DFT results

According to r2SCAN+rVV10, a MgBr$_{2}$ layer stacked antiparallel on GaSe and sliding from the AbbA BaC to the AbbA CbA configuration (atomic planes listed from the bottom, A/B/C for anions, layers strained to share one in-plane unit cell) (remark: not checked against measurements; the shear stress is rough) has a peak interlayer shear stress (out of AbbA BaC stacking) of 218 MPa.

According to r2SCAN, a freestanding 0.22 nm thick membrane with (0001) surface orientation, made of rhenium (space group P6$_{3}$/mmc) (1-atomic-layer slab) (remark: not checked against measurements; the relaxation wasn't fully converged; magnetic here, unlike the bulk, perhaps spuriously) has a per-atom excess energy E$_{exc}$ vs. bulk (0 K) of 2.983 eV atom⁻¹ and an excess energy per unit nominal surface area at 0 K of 3.63 J m⁻².

According to RPBE//r2SCAN+rVV10, the etch step (*Si)(*SiH)2Si• + XeF2(g) → (*Si)(*SiH)2SiF + XeF(g) (the dangling bond taking F from XeF2) on Si(110), with one H on each top Si atom (1.25 nm² cell) (remark: not checked against measurements) has an E$_{ads}$ = E(surface + reactant) − E(surface) − E(reactant) of 0.13 eV.

At the rev-vdW-DF2 level, the band of the antisymmetric Si-N stretch of NH bonded to two Si (one mode per cell) at the reacting site after the step N-H* + MoF6 → N-MoF5* + HF on β-Si3N4(0001) with 6.0 NH2 and 6.0 NH per nm² (1.5 nm² cell) (remark: such values missed their lab check in r2SCAN+rVV10; other bonds also changed, which the equation doesn't show; the product may have lower forms; less sure, as it couples to atoms that were held) shows a harmonic frequency ω of 916 cm⁻¹.

At the r2SCAN ΔSCF on r2SCAN+rVV10 geometries level, a surface Hf atom (bonded to 7 O, and to Cl of the adsorbate; 3.3 Å below the adsorbate-free surface's top heavy atom) beside intact adsorbed SiMe2Cl2 on amorphous HfO2 with 6.7 OH per nm² (coverage 0.84 per nm²) (remark: its lab check passed, but had no case like this; one small patch, and a learned potential made the glass; at best metastable, as a reacted form is lower; a bond of the surface opens; less sure for a transition metal in a compound) shows a ΔBE(Hf 4f7/2) vs. the substrate peak of 0.43 eV, a Hf 4f7/2 XPS shift due to initial-state effects, measured from the substrate's own peak of 0.44 eV and a final-state contribution to the Hf 4f7/2 core-level shift relative to the substrate peak of -0.01 eV.

At the harmonic transition-state theory on rev-vdW-DF2 level, bond cleavage in SiI$_{3}$CH$_{3}$* yielding CH$_{3}$* and SiI$_{3}$* on the Sc/Si-terminated (010) facet of ScSi (axes chosen so that c < a < b) (remark: this method missed its lab check on barriers; it probably has a faster way to split; only an estimate, as no saddle converged; a reactant or product has no intact minimum) shows a log10 of the reverse rate constant in s⁻¹ at 300 °C, per site at unit coverages of -5.4.

According to HSE06, an O vacancy near the interface of HfO2/SiO2 on Si(001) (model 2) (0.3 Å into the amorphous HfO2 from interface 3, the second interface of SiO2 with HfO2, at a site bonded to 3 Hf, Fermi level at the VBM of Si, against O2 molecules) (remark: one site in one model; the defect moves or rebonds away from this site; not converged with the cell's size; a lower structure may be missing; not checked against measurements) has a defect formation energy in charge state +2 of 2.85 eV.

At the LAK on r2SCAN geometries level, a Ga atom (bonded to 5 O at 1.88 to 2.02 Å) (the higher in coupling of 2 such) in amorphous Ga-Zn-O with Ga:Zn = 5:1 (sample 8, generated by quenching, no defect introduced) (remark: such values missed their lab check; a learned potential made the glass) shows a ⁷¹Ga quadrupolar coupling constant C_Q of 27.6 MHz.

According to PBEsol at r2SCAN's lattice, a Ti–Si defect pair (Ti$_{\mathrm{In}}$–Si$_{\mathrm{In}}$) in cubic indium oxide (charge +2, C1 symmetry, local vibrational mode: the 2nd highest of 5 found about its light atoms, mainly a stretch of O-Si) (remark: its lab check passed, but had no case like this) has a harmonic frequency ω of 727 cm⁻¹.

At the RPBE level, Zr diffusion along the Σ13 (320)[001] symmetric tilt grain boundary in fcc Cu (remark: the same calculation in r2SCAN missed its lab check) shows a [001] diffusion activation energy, migration plus any defect formation of 1.32 eV and a [2-30] diffusion activation energy, migration plus any defect formation of 1.88 eV.

At the r2SCAN+rVV10 on r2SCAN geometries level, rhodium interstitial in amorphous Ge$_{2}$As$_{3}$Se$_{5}$ (averaged over cells with only the lowest-energy site of each counted) (remark: not checked against measurements; a learned potential made the glass; the guest binds to a flaw of the glass in some cells) shows a (1+/1-) level relative to the valence band maximum of 0.63 eV.

At the r2SCAN level, an O atom (bonded to 1 In and 2 Ga; 3.30 Å from the defect) at interstitial H (charge +1; as a hydroxyl; nearest metals Ga at 2.4 Å, In at 2.6 Å, Ga at 2.7 Å, Ga at 2.9 Å and Ga at 3.0 Å) in amorphous In-Ga-O with In:Ga = 1:5 (remark: such values missed their lab check; a learned potential made the glass) shows a ¹⁷O quadrupole coupling constant (C_Q) of 6.39 MHz and a η$_{Q}$ of 0.68.